We ran PBEsol on lithium metaplumbate (Li2PbO3) (space group C2/c, no. 15) and found that its V/N is 10.7 Å3/atom.
When Zn3SiGe2N6 (space group C2/m, no. 12) is calculated with PBEsol, the V/N is 9.2 Å3/atom.